SrAu2InGa (P4/nmm, No. 129) | r2SCAN | L* value: 87 | CIELAB a*: -1 | color parameter b*: 4 | C*ab: 4
RaAg2SnS4 (I222, No. 23) | r2SCAN+rVV10 | zz component of the Ag electric-field-gradient tensor in its principal axis system: -15.8 ×10²¹ V/m² | electric field gradient asymmetry η at the silver nucleus: 0.39 | zz component of the Ra electric-field-gradient tensor in its principal axis system: 6.28 ×10²¹ V/m² | electric field gradient asymmetry η at the radium nucleus: 0.91 | zz component of the Sn electric-field-gradient tensor in its principal axis system: 0.27 ×10²¹ V/m² | electric field gradient asymmetry η at the tin nucleus: 0.17
Y3FeAl3Ge2 (P-62m, No. 189) | r2SCAN | zz component of the Y electric-field-gradient tensor in its principal axis system: -1.50 ×10²¹ V/m² | electric field gradient asymmetry η at the yttrium nucleus: 0.91 | zz component of the Fe electric-field-gradient tensor in its principal axis system: -2.46 ×10²¹ V/m² | electric field gradient asymmetry η at the iron nucleus: 0.00 | zz component of the Al electric-field-gradient tensor in its principal axis system: -2.66 ×10²¹ V/m² | electric field gradient asymmetry η at the aluminum nucleus: 0.15
Hg2Cl5 (C2/c) | r2SCAN+rVV10 | average volume per atom: 28.2 Å^3/atom